Computed values

Crystal, Space group, System, Theory, Result
Cr4VSr5O14, P-3m1, -, PBE+U, lattice constant a 5.672 Å; lattice constant c 11.69 Å
ZrSi2O6, C222, at 4 GPa, GGA-PBEsol, lattice constant a 5.129 Å; lattice constant b 9.728 Å; lattice constant c 5.957 Å; density 2.720 g/cm³; mean distance to the nearest neighbour 1.646 Å; shortest distance from Zr to its first shell of neighbours 1.933 Å